Computed values

With r2SCAN, we obtain for CuPd3Pt2(101) surface (P4/mmm) (t_film = 10.7 Å) a density of states within about 0.2 eV of the Fermi level of 1.403 states/eV per atom. With HSE06, we obtain for the (110) surface of TlCuHfS3 (Cmcm) (7.1 Å film) a surface energy of 0.4 J/m2. Calculations on Fe2Ni2PdPt2(001) surface (C2/m) (t_film = 11.7 Å) with rMS-RPBEl yield a net magnetic moment of 1.3 μB/atom. Calculations on a hafnium-for-calcium substitution (Hf_Ca) (6-fold site) in Ca4IrO6 (R-3c) (site fraction 1/16) with PBEsol yield a net spin moment of the cell of 2 μB and a largest spin moment on one atom of 0.340 μB. Calculations on a free-standing 2D crystal of Cl2HgO2Pb2 (C2/m) (1L) with r²SCAN+rVV10 yield a cleavage energy of 0.5 J/m2. Calculations on HgPo(10-10) surface (P3_121) (t_film = 13.3 Å) with HSE06 yield an electron affinity of 4.1 eV. Calculations on a neutral Mg-on-Zn antisite in MgLaPd2Zn (I-4m2) (25-atom cell, from the pure elements) with r²SCAN+SOC (remark: doubtful: it includes the strain energy of another functional's geometry) yield a formation energy of 0.1 eV. With r2SCAN, we obtain for Br4CsF4Rb3 (Amm2) a volume of 28 Å³/atom. Calculations on a cobalt-for-sulfur substitution (Co_S) (site 1 of 3) in HfS3 (P2_1/m) (site fraction 1/24) with r²SCAN+rVV10 (remark: doubtful: it includes the strain energy of another functional's geometry) yield a substitution energy of 1.8 eV. With GW (G₀W₀@r²SCAN), we obtain for a neutral Si-on-Sn antisite (site 1 of 2) in Si5GeSn4 (I-4m2) (30-atom cell) a calculated widest gap near the Fermi level of 0.705 eV and a calculated gap between filled and empty levels of 0.705 eV. Calculations on OsOF3 (Cmcm) with optPBE-vdW (remark: doubtful) yield a density of states within about 0.2 eV of the Fermi level of 0.146 states/eV per atom. With rVV10, we obtain for a phosphorus-for-nitrogen substitution (P_N) (2-fold site) in F5KN2O2S (P2_1/m) (site fraction 1/8) a substitution energy of -0.3 eV. With r2SCAN, we obtain for AgZnZr4(110) surface (P4/mmm) (t_film = 9.2 Å) a work function of 4.1 eV. Calculations on AgMgSc4(101) surface (P4/mmm) (t_film = 12.6 Å) with r²SCAN-L yield a work function of 3.2 eV. Calculations on the (100) surface of PtAu4Ag4 (I4/mmm) (8.5 Å film) with r2SCAN yield a surface energy of 1.1 J/m2. With PBEsol, we obtain for Ti4VFe5 (P4/mmm) an elastic constant C13 of 130.0 GPa, an elastic constant C33 of 389.3 GPa, an elastic constant C44 of 75.27 GPa, a largest spin moment on one atom of 0.428 μB, a Poisson's ratio (Hill average) of 0.311 and a longitudinal speed of sound in a polycrystal of 6.914 km/s. With TM, we obtain for Bi substituting for Te (site 7 of 8) in Hg10SSeTe8 (P1) (1 in 16) (remark: doubtful: the moment doesn't fit the electron count, so bands are partly filled on this k-mesh) a calculated gap between filled and empty levels of 0.000 eV. Calculations on a neutral F interstitial in ScIn2Ga2N5 (R3m) (30-atom cell) with PBEsol yield a calculated widest gap near the Fermi level of 0.949 eV and a calculated gap between filled and empty levels of 0.000 eV. With r2SCAN, we obtain for the (11-20) surface of Si3C (P-6m2) (5.1 Å film) a mean distance to the nearest neighbour of 2.008 Å, a distance between the film's outermost nuclei of 4.421 Å and a shortest distance between two atoms of 1.358 Å. Calculations on a boron-for-carbon substitution (B_C) (next to 1 Si and 3 Ti) in C4MoSiTi2 (P3m1) (site fraction 1/16) with r2SCAN yield a density of states within about 0.4 eV of the Fermi level of 0.372 states/eV per atom. With r2SCAN, we obtain for Cu2In3Y3 (P31m) a lattice constant a of 7.464 Å and a lattice constant c of 3.798 Å. With r2SCAN, we obtain for a magnesium-for-gallium substitution (Mg_Ga) (site 2 of 3) in AlGa2Sb3 (Pmm2) (Mg doping level: 25%) a calculated gap between filled and empty levels of 0.000 eV. With PET-MAD-S 1.6+D3(BJ) (machine-learned potential), we obtain for GaLaSeTe (Pm) a shear modulus (Hill average) of 27.62 GPa, a Young's modulus (Hill average) of 70.51 GPa, a Poisson's ratio (Hill average) of 0.277, a longitudinal speed of sound in a polycrystal of 3.772 km/s, a transverse speed of sound in a polycrystal of 2.096 km/s and an elastic Debye temperature of 230.5 K. With vdW-DF3-opt1, we obtain for Bi2Br7Rb (P-1) (remark: doubtful: it includes the strain energy of another functional's geometry) a formation energy of -1.2 eV/atom. Calculations on B6Nb2Y (P6/mmm) with PET-OMat-S (machine-learned potential) (remark: without LO-TO splitting) yield a highest zone-center phonon frequency of 813 cm-1. With TM, we obtain for an arsenic-for-selenium substitution (As_Se) in Ba3F3Se (R-3) (site fraction 1/4) a net spin moment of the cell of 1 μB and a largest spin moment on one atom of 0.016 μB. With HSE06, we obtain for a phosphorus-for-selenium substitution (P_Se) in Ag2BInSe4 (I-4) (site fraction 1/16) (remark: doubtful: a missing or small moment may come from starting with too little spin, or none) a calculated widest gap near the Fermi level of 1.171 eV and a calculated gap between filled and empty levels of 0.000 eV. Calculations on NV8(100) surface (P4_2/mnm) (t_film = 4.3 Å) with HISS (remark: doubtful: it includes the strain energy of another functional's geometry) yield a surface energy of 3.1 J/m2. With PBEsol, we obtain for As4CdGe2Zn (I-4) a volume of 24 Å³/atom. With PBEsol, we obtain for Al substituting for In in In3Se4 (P-43m) (4.17% Al) a density of states within about 0.4 eV of the Fermi level of 0.377 states/eV per atom. Calculations on Ba2IrO6(111) surface (Fm-3m) (t_film = 14.0 Å) with mBEEF yield a work function of 5.0 eV. With HSE06, we obtain for Au3Bi3Sn (R-3) a density of states within about 0.4 eV of the Fermi level of 0.403 states/eV per atom.